First-principles data

| crystal | symmetry | system | method | remark | result |
|---|---|---|---|---|---|
| amorphous TiO₂ with 4.1×10¹⁴ OH/cm² | - | reaction [C5H6N]* + Ru(tmm)(CO)3 → [C5H6N]Ru(tmm)(CO)2* + CO (Ru(tmm)(CO)3 = tricarbonyl(trimethylenemethane)ruthenium) at a full inhibitor layer of pyridine (bound by pyridine + H* → C5H6N*; 1.4 per nm²), 1.46 nm² cell, gas at 10 Pa | transition-state theory on rev-vdW-DF2//r2SCAN+rVV10 | not checked against measurements; a product has no bond to the surface, and might desorb; from a constrained structure, not a true saddle; one patch of a glass that a learned potential made; other bonds change too; the reference layer relaxed to a lower form; with estimated vibrations | log10(net TOF / s⁻¹) at 150 °C, without competing reactions -23.4; log10(net TOF / s⁻¹) at 250 °C, without competing reactions -19.0; log10(net TOF / s⁻¹) at 350 °C, without competing reactions -16.0 |
| the reaction CH3CH* → CH2CH* + H* on Si-terminated tetragonal MoSi2(112) | - | - | r2SCAN+rVV10//rev-vdW-DF2 | not checked against measurements | reaction energy at infinite separation of the adsorbed species 0.05 eV |
| Cu self-diffusion along the coincidence interface of Cu(111) with N-terminated wurtzite AlN(000-1) | - | matched at 13:9 surface cells, rotated by 13.9°, AlN strained by -2.2% and -2.2% | RPBE | the same calculation in r2SCAN missed its lab check; an idealized interface | activation energy for diffusion along [-101] (including any defect formation energy) 0.55 eV; activation energy for diffusion along [1-21] (including any defect formation energy) 0.55 eV; activation energy in the easiest direction minus the bulk value -1.14 eV |
| hydroxylated m-HfO₂(-111) slab with 2.3 singly coordinated and 2.3 bridge-bonded OH groups per nm² of surface | - | surface O atom (bonded to H and 2 Hf; 0.3 Å below the adsorbate-free surface's top heavy atom) beside intact adsorbed CO, coverage 0.76 per nm² | r2SCAN ΔSCF on r2SCAN+rVV10 geometries | its lab check passed, but had no case like this | oxygen 1s ionisation energy referred to the adsorbate-free surface's vacuum level after calibration against a single measured line 536.35 eV; ΔE_B(O 1s) relative to the substrate line 1.15 eV; initial-state contribution to the substrate-referenced oxygen 1s binding-energy shift 0.17 eV; final-state component of the O 1s CLS (referenced to the substrate line) 0.98 eV |
| CF4 adsorbed on AlN(0001), with NH2 on three in four of the top Al atoms and NH3 on the rest | - | coverage 1.00 per nm², intact | r2SCAN+rVV10 | the slab has an unscreened polarization field | slab deformation energy 0.00 eV; adsorbate strain energy (distortion/interaction analysis) 0.00 eV; interaction energy of the deformed adsorbate and surface -0.22 eV; nonlocal vdW term of the adsorption energy -0.14 eV; change in zero-point energy upon adsorption 0.01 eV; highest harmonic wavenumber of the adsorbate 1236 cm⁻¹ |
| gaseous CFCCF | - | - | ωB97M-V//ωB97X-D3(BJ) | not checked against measurements; a ground state's spin is unsure | AEA 1.62 eV |
| gas-phase dissociation AlCpCl → AlCp + Cl | - | - | CCSD(T)//ωB97X-D3(BJ) | not checked against measurements | 0 K bond dissociation energy 2.70 eV |
| amorphous Si₅₂N₅₆H₁₆ (a model of Si-rich SiN:H at 13 at.% H concentration) | - | reaction Si-H + H2O → Si-OH + H2 of one molecule with one Si-H bond, at one 1.49 Å bond picked as typical, with the attacked Si bonded to 1 H, 1 N and 2 Si, and the leaving H to 1 Si, in the product | r2SCAN+rVV10 | the glass is a bond-switching model | net charge on the attacked Si by Bader partitioning 1.55 e; net Bader charge on the reacting molecule's O -1.48 e |
| bare Ru(0001) | - | reaction RuCp2 → C10H9Ru* + H* (by C-H scission; RuCp2 = bis(cyclopentadienyl)ruthenium) at a full inhibitor layer of trimethoxy(propyl)silane (bound by Si(nPr)(OMe)3 → SiC6H15O3* + ½ H2; 1.9 per nm²), 1.57 nm² cell, gas at 10 Pa | transition-state theory on rev-vdW-DF2//r2SCAN+rVV10 | not checked against measurements; assumes that the H is carried off; the inhibitors move aside, over an unknown barrier; with estimated vibrations | log10(net TOF / s⁻¹) at 150 °C, without competing reactions -5.5; log10(net TOF / s⁻¹) at 250 °C, without competing reactions -4.5; log10(net TOF / s⁻¹) at 350 °C, without competing reactions -3.8 |
| bare Pt(111) | - | tetrakis(dimethylamido)hafnium adsorbed on a full inhibitor layer of 3-hexyne (bound by hexyne → C6H9* + ½ H2; 3.0 per nm²), less one molecule per cell,, 1.67 nm² cell, gas at 10 Pa | transition-state theory on r2SCAN+rVV10 | not checked against measurements; with estimated vibrations | base-10 logarithm of the equilibrium fractional coverage of the intact adsorbate at 250 °C, without reactions -5.1 |
| polar orthorhombic (Pca21) Hf0.5Zr0.5O2 with Ce on 6.25% of the cation sites | - | stress-free, one quasi-random Hf15Zr15Ce2O64 cell, uniform polarization reversal through the tetragonal structure | r2SCAN+rVV10 | this method missed its lab check; real films switch at far lower fields | intrinsic switching field from the maximum slope of the energy path, forward 12.4 MV/cm; intrinsic switching field from the maximum slope of the energy path, backward 12.1 MV/cm |
| splitting of chemisorbed SiI₃ into adsorbed SiI₂ and an iodine adatom on Si-terminated WSi₂(112) with the tetragonal structure | - | - | optB88-vdW//rev-vdW-DF2 | not checked against measurements; a pose with a barely broken bond is lower | reaction energy at infinite separation of the adsorbed species -0.48 eV |
| vacuum-separated Hf₀.₅Zr₀.₅O₂ (100) slab containing 8 cation planes and constructed from the tetragonal structure (space group P42/nmc) | - | indexed on a 3.6 × 3.6 × 5.2 Å cell, Hf and Zr in alternate planes, with 3 × (O replaced by NH) on each face per 37 Å² cell | r2SCAN+rVV10 | not checked against measurements; it may have no barrier to the lower form; only metastable | average bond length in cation layer 1 from the surface (averaged over both surfaces) 2.147 angstrom; average bond length in cation layer 2 from the surface (averaged over both surfaces) 2.164 angstrom; average bond length in cation layer 3 from the surface (averaged over both surfaces) 2.174 angstrom; average bond length in cation layer 4 from the surface (averaged over both surfaces) 2.150 angstrom |
| isolated Cu adatom on Cu(100) with in-surface In at a concentration of 1/4 ML | - | - | transition-state theory on PBEsol with r2SCAN+rVV10's prefactor | not checked against measurements; the adatom is metastable, as it's lower once it enters or rearranges the surface; the added element's arrangement is assumed | per-path rate constant for hopping in the lowest-barrier direction at 25 °C 4000 s⁻¹; per-path rate constant for hopping in the lowest-barrier direction at 100 °C 280000 s⁻¹; per-path rate constant for hopping in the lowest-barrier direction at 250 °C 3.5e+07 s⁻¹; per-path rate constant for hopping in the lowest-barrier direction at 400 °C 5.2e+08 s⁻¹ |
| Sc-doped InGaZnO₄ (R3m, 25% of Zn sites substituted, 3.1×10²¹ cm⁻³) | - | crystal with Ga and Zn in separate layers, periodic array of neutral dopants, at the undoped r2SCAN lattice, no spin-orbit coupling | LAK on r2SCAN geometries | not checked against measurements | dopant-induced CB edge shift (host-core reference) 0.041 eV; spectral weight retained by the conduction band edge 98 %; projection of the CBM state onto Sc 1.7 % |
| attack of OH⁻ on Si(OH)₃-OZr(OH)₃ (a cluster representing zirconium silicate) that breaks the Si–O bond in water | - | 3 further explicit waters, etchant at 1 mol/L, associative path | r2SCAN-D4/SMD//B3LYP-D4 | this method missed its lab check; includes the metal's uptake of water; the metal may hold too few waters; forms with a further bridge, which can be much lower, were left out | free energy of the pre-reaction complex with respect to the isolated reactants at 25 °C -74.9 kJ mol⁻¹; ΔG of TS1 for Si-O bond formation at 25 °C with respect to the separate reactants 5.1 kJ mol⁻¹; relative free energy ΔG of the adduct IM1 at 25 °C (separated reactants taken as zero) -5.2 kJ mol⁻¹; G_rel of intermediate 2 (adduct, 25 °C, reference: reactants at infinite separation) -26.4 kJ mol⁻¹; free energy at 25 °C of the third activated complex (cleavage of the Si-O bond) with the separated reactants taken as zero -14.5 kJ mol⁻¹; relative free energy of the product complex (PC) at 25 °C, with the sum of the isolated reactants set to zero -55.5 kJ mol⁻¹ |
| a-In–Ga–Zn–O with cation ratio In:Ga:Zn = 4:2:3 | - | 24 Zn atoms, defect-free, quenched sample 3 | r²SCAN | not checked against measurements; a learned potential made the glass | rms deviation of per-atom initial-state Zn 1s shifts from their mean 0.30 eV; initial-state min(E_B) − ⟨E_B⟩ for Zn 1s -0.47 eV; largest positive deviation of the initial-state Zn 1s core-electron binding energy (CEBE) from its mean over the atoms 0.71 eV |
| wurtzite GaN | P63mc | Mn on Ga's site, charge 0, spin 2, about C3v symmetry, nucleus: N with 4 Ga at 1.94 to 1.95 Å, 4.92 Å from the atom with the most spin, mean of 6 alike | PBEsol on HSE06 geometries | - | isotropic part of the nitrogen-14 hyperfine tensor 0.89 MHz; b(¹⁴N) in A∥ = a + 2b 0.14 MHz; ¹⁴N quadrupole coupling constant e²qQ/h -0.12 MHz; site spin magnetisation (Voronoi-cell integration) 0.009 electrons |
| bare W(110) | - | reaction SiH3(nBu) → C4H11Si* + H* (by C-H scission; SiH3(nBu) = butylsilane), 1.13 nm² cell | r2SCAN+rVV10 | - | d_TS(C–H) of the bond cleaved in the reaction 1.58 angstrom; lower bound on the imaginary frequency along the reaction coordinate at the transition state 989 cm⁻¹ |
| the second transition state in the aqueous cleavage of the Si-H bond of Si(SiH3)(NH2)(OH)-H (a cluster model of silicon with nitrogen) by OH⁻ | - | 3 further explicit waters, etchant at 1 mol/L, associative path; at this point: Si-H breaks and 2 H transfers | ωB97M-V/SMD//B3LYP-D4 | - | Si-H Wiberg bond order (bond to the leaving group) 0.15; net atomic charge of the silicon centre from intrinsic atomic orbitals 1.44 e; IAO partial charge of the leaving hydrogen atom -0.47 e |
| α-aluminum(III) oxide | - | point defect P_O, neutral, 1 unpaired electron, 1e20 defects/cm³ | PBEsol (partly with r2SCAN force constants) + T-matrix and Boltzmann transport | the same calculation in r2SCAN missed its lab check; leaves out scattering by the defect's spin or reorientation | mean phonon relaxation rate due to defect scattering at 2 THz 1.4 ns⁻¹; mean phonon relaxation rate due to defect scattering at 3 THz 8.9 ns⁻¹; mean phonon relaxation rate due to defect scattering at 4 THz 56 ns⁻¹; mean phonon relaxation rate due to defect scattering at 6 THz 220 ns⁻¹; mean phonon relaxation rate due to defect scattering at 8 THz 180 ns⁻¹; mean phonon relaxation rate due to defect scattering at 12 THz 190 ns⁻¹ |
| AlMe3 adsorbed on bare hexagonal La2O3(0001) | - | coverage 0.83 per nm², intact | ωB97M-V//r2SCAN+rVV10 | not checked against measurements; counts from the monomer, though the vapour can be largely dimers | E_ads (negative for stable adsorption) -2.56 eV |
| F⁻-induced scission of the In–O bond of In(OH)₂(H₂O)-OSi(OH)₃ (a model cluster for In silicate) in water | - | 3 further explicit waters, etchant at 1 mol/L, a path on which the metal first binds the new group | ωB97M-V/SMD//B3LYP-D4 | this method missed its lab check; includes the metal's uptake of water; the metal may hold too few waters; forms with a further bridge, which can be much lower, were left out | product complex (PC) electronic energy relative to infinitely separated reactants -92.6 kJ mol⁻¹ |
| a-InGaZnO₄ cooled at a rate of 270 × 10¹² K/s | - | O atom (bonded to 3 In and 1 Zn at 1.97 to 2.21 Å), defect-free, quenched sample 7 | r2SCAN with semicore states | such values missed their lab check; a learned potential made the glass | nuclear quadrupole coupling constant C_Q of ¹⁷O 2.03 MHz |